| formula | space group | functional | result |
|---|---|---|---|
| C8H10Br3Cu2NO2 | P-1 | r2SCAN+rVV10 | electron density of states mass 9.4 m_e; effective density of conduction states at 300 K 7.3e+20 per cm³; distance to the next conduction band 0.09 eV; hole mass 4.8 m_e; hole density of states mass 7.7 m_e; effective density of valence states at 300 K 5.4e+20 per cm³ |
| K3Sn(HF2)F6 | #15 | r2SCAN | electron density of states mass 0.80 m_e; effective density of conduction states at 300 K 1.8e+19 per cm³; distance to the next conduction band 0.89 eV; hole mass 16 m_e; hole density of states mass 16 m_e; effective density of valence states at 300 K 1.7e+21 per cm³ |
| CsPaCl5 | #15 | r2SCAN+rVV10 | electron density of states mass 14 m_e; effective density of conduction states at 300 K 1.4e+21 per cm³; distance to the next conduction band of its spin 0.09 eV; hole density of states mass 29 m_e; effective density of valence states at 300 K 3.9e+21 per cm³; distance to the next valence band of its spin 2.82 eV |
| RbLiRe2O8 | C2/m | r2SCAN | electron density of states mass 8.2 m_e; effective density of conduction states at 300 K 5.9e+20 per cm³; distance to the next conduction band 0.00 eV; hole mass 9.6 m_e; hole density of states mass 15 m_e; effective density of valence states at 300 K 1.5e+21 per cm³ |